With an optimally tuned hybrid with spin-orbit coupling, we obtain for Rb3GaO3 (C2/m) a calculated band gap of 5.32 eV.
Calculations on atokite (Pd3Sn) with GGA-PBEsol yield a bulk modulus of 179 GPa.
Calculations on a (111) slab of β-ZrSi (Cmcm) with r²SCAN yield a work function of 4.12 eV.
With r²SCAN, we obtain for a neutral missing Ga atom in V5Ga2C3 (R-3m) (Ga-rich) a formation energy of 2.25 eV.
With band alignment in G0W0 (on r²SCAN's bands), we obtain for a (010) slab of ZnAlSbTe (Pmm2) (remark: from the mean of two faces 0.4 eV apart) an ionisation energy by G0W0 at the most stable face of 5.60 eV and an electron affinity by G0W0 of 3.99 eV.
With r²SCAN, we obtain for Sc10In3Te3 (P-62m) a volume of 23.2 Å³/atom.
Calculations on TaNiB (Cmcm) with r²SCAN yield an elongation of the equilibrium shape of 1, a flatness of the equilibrium shape of 1.03, a share of the equilibrium shape on its main form of face of 40 %, a mean surface energy of the equilibrium shape of 3.03 J/m², a formation energy of a 5 nm particle of -0.375 eV per atom and a sphericity of the equilibrium shape of 0.94.
With HSE, we obtain for Gd3InO6 (R-3) a calculated least direct gap of 5.21 eV and a calculated band gap with spin-orbit coupling of 4.97 eV.